HISS predicts that a (010) slab of TiInAgS<sub>3</sub> in Cmcm (t<sub>film</sub> = 22.7 Å) has a conduction band minimum below the vacuum level of 4.07 eV. HSE06 predicts that a (100) slab of AuLiS<sub>2</sub> in C2/m (t<sub>film</sub> = 6.7 Å) has a conduction band minimum below the vacuum level of 4.99 eV.